Simulation summary

compound & case & method & remark & result \\
\hline
Si(100)-(2×1), with one H on each dimer atom & reaction RuCp2 → Ru(C5H5)* + C5H5* (with further changes of bonds, opening one of the surface's Si-Si bonds; RuCp2 = bis(cyclopentadienyl)ruthenium), 1.18 nm² cell, gas at 10 Pa & transition-state theory on HSE06-D3(BJ)//r²SCAN+rVV10 & r2SCAN+rVV10 missed its lab check on sticking probabilities; a higher saddle may lie on the way; other bonds change too; the saddle covers only part of the step; with estimated vibrations & log k (base 10, k in s⁻¹) for the surface reaction from the adsorbed state at 250 °C -12.1 \\
bare W(110) & reaction Hf(NMe2)4 → Hf(NMe2)3* + NMe2* (Hf(NMe2)4 = tetrakis(dimethylamido)hafnium) at a full inhibitor layer of hexanethiol (bound by HexSH → C6H13S* + ½ H2; 6.1 per nm²), 1.48 nm² cell, gas at 10 Pa & transition-state theory on rev-vdW-DF2//r²SCAN+rVV10 & not checked against measurements; from a constrained structure, not a true saddle; the inhibitors move aside, over an unknown barrier; with estimated vibrations & log k (base 10, k in s⁻¹) for the surface reaction from the adsorbed state at 250 °C -118.6 \\
a-Al$_2$O$_3$ slab with 7.2 surface OH per nm² & reaction MoCl5 → MoCl4* + Cl* at a full inhibitor layer of 1-octanethiol (bound by OctSH + OH* → C8H17S* + H2O; 4.5 per nm²), 1.11 nm² supercell, gas pressure 10 Pa & transition-state theory on HSE06-D3(BJ)//r²SCAN+rVV10 & not checked against measurements; from a constrained structure, not a true saddle; its electronic state is in doubt; one patch of a glass that a learned potential made; the slab has a lower form; with estimated vibrations & log k (base 10, k in s⁻¹) for the surface reaction from the adsorbed state at 400 °C -8.6 \\
amorphous HfO2 with 6.7 OH per nm² & reaction O-H* + Ru(C6H6)(chd) → O-Ru(chd)(C6H6·H)* (Ru(C6H6)(chd) = (benzene)(1,3-cyclohexadiene)ruthenium), 1.19 nm² cell, gas at 10 Pa & transition-state theory on ωB97M-V//r²SCAN+rVV10 & r2SCAN+rVV10 missed its lab check on sticking probabilities; a lower path may exist; one patch of a glass that a learned potential made; with estimated vibrations & log k (base 10, k in s⁻¹) for the surface reaction from the adsorbed state at 250 °C -12.0 \\
non-crystalline Si$_3$N$_4$ with 4.3 surface NH$_2$ and 4.3 surface NH per square nanometer & reaction N-[C2H6ClSi]* + MoO2Cl2 → N-MoOCl2(O[C2H6ClSi])* at a full inhibitor layer of dichlorodimethylsilane (bound by SiMe2Cl2 + H* → SiC2H6Cl* + HCl; 2.6 per nm²), 1.16 nm² supercell, gas pressure 10 Pa & transition-state theory on rev-vdW-DF2//r²SCAN+rVV10 & not checked against measurements; an unconfirmed saddle; its edge-sharing tetrahedra may be unusually reactive; one patch of a glass that a learned potential made; the slab has a lower form; with estimated vibrations & log k (base 10, k in s⁻¹) for the surface reaction from the adsorbed state at 400 °C -3.3 \\
a-SiO$_2$ slab with 4.1 surface OH per nm² & reaction O-H* + RuO4 → O-RuO3(OH)* at a full inhibitor layer of methanesulfonic acid (bound by MeSO3H + OH* → CH3SO3* + H2O; 3.4 per nm²), 1.45 nm² supercell, gas pressure 10 Pa & transition-state theory on HSE06-D3(BJ)//r²SCAN+rVV10 & not checked against measurements; one patch of a glass that a learned potential made; the slab has a lower form; with estimated vibrations & log k (base 10, k in s⁻¹) for the surface reaction from the adsorbed state at 250 °C -9.3 \\
Cu$_2$O(100) with 5.6 bridging OH per 100 Å² (model for the native oxide on copper) & reaction O-[C6H11]* + HfCl4 → O-HfCl3* + [C6H11]Cl at a full inhibitor layer of 3-hexyne (bound by hexyne + H* → C6H11*; 2.8 per nm²), less one molecule per cell,, 1.43 nm² supercell, gas pressure 10 Pa & transition-state theory on HSE06-D3(BJ)//r²SCAN+rVV10 & not checked against measurements; a higher saddle may lie on the way; a surface atom is drawn up, over an unknown barrier; an unconfirmed saddle; other bonds change too; with estimated vibrations & log k (base 10, k in s⁻¹) for the surface reaction from the adsorbed state at 250 °C -23.4 \\
bare Mo(110) & reaction Ru(tmm)(CO)3 → Ru(tmm)(CO)2* + CO* (Ru(tmm)(CO)3 = tricarbonyl(trimethylenemethane)ruthenium), 1.12 nm² cell, gas at 10 Pa & transition-state theory on rev-vdW-DF2//r²SCAN+rVV10 & this method missed its lab check on sticking probabilities; a lower path may exist; the adsorbed molecule has a nearly broken bond & log k (base 10, k in s⁻¹) for the surface reaction from the adsorbed state at 250 °C 9.6 \\
clean (0001) surface of ruthenium & reaction HfCp(NMe2)3 → Hf(C5H5)(NMe2)2* + NMe2* (HfCp(NMe2)3 = (cyclopentadienyl)tris(dimethylamido)hafnium) at a full inhibitor layer of aniline (bound by aniline → C6H6N* + ½ H2; 1.9 per nm²), 1.57 nm² supercell, gas pressure 10 Pa & transition-state theory on rev-vdW-DF2//r²SCAN+rVV10 & not checked against measurements; an unconfirmed saddle; with estimated vibrations & log k (base 10, k in s⁻¹) for the surface reaction from the adsorbed state at 250 °C -12.9 \\
bare Cu(111) & reaction Ru(tmm)(CO)3 → Ru(CO)3* + tmm* (Ru(tmm)(CO)3 = tricarbonyl(trimethylenemethane)ruthenium) at a full inhibitor layer of 1-octanethiol (bound by OctSH → C8H17S* + ½ H2; 6.1 per nm²), less one molecule per cell,, 1.48 nm² cell, gas at 10 Pa & transition-state theory on optB88-vdW//r²SCAN+rVV10 & not checked against measurements; from a constrained structure, not a true saddle; the inhibitors move aside, over an unknown barrier; with estimated vibrations & log k (base 10, k in s⁻¹) for the surface reaction from the adsorbed state at 250 °C -23.1 \\
Si$_{0.5}$Ge$_{0.5}$(100)-(2×1):H (1 H per dimer atom) & reaction Ge-H* + HfCl4 → Ge-Cl* + HfHCl3, 1.22 nm² supercell, gas pressure 10 Pa & transition-state theory on HSE06-D3(BJ)//r²SCAN+rVV10 & r2SCAN+rVV10 missed its lab check on sticking probabilities; one random arrangement of the alloy; with estimated vibrations & log k (base 10, k in s⁻¹) for the surface reaction from the adsorbed state at 250 °C 0.6 \\
hydroxylated m-ZrO$_2$($\bar{1}$11), bridging OH coverage 4.5 nm⁻² & reaction [C2H5O]* + Ru(EtCp)2 → EtCp* + [C2H5O]Ru(EtCp) (Ru(EtCp)2 = bis(ethylcyclopentadienyl)ruthenium) at a full inhibitor layer of ethanol (bound by EtOH + OH* → C2H5O* + H2O; 4.5 per nm²), less one molecule per cell,, 1.33 nm² supercell, gas pressure 10 Pa & transition-state theory on HSE06-D3(BJ)//r²SCAN+rVV10 & not checked against measurements; a higher saddle may lie on the way; from a constrained structure, not a true saddle; the constraint may raise the top; with estimated vibrations & log k (base 10, k in s⁻¹) for the surface reaction from the adsorbed state at 250 °C -26.6 \\